PET-OMat-S+D3(BJ) (machine-learned potential) run on GaIn2N3 (#71) finished: average volume per atom = 11.7 Å³/atom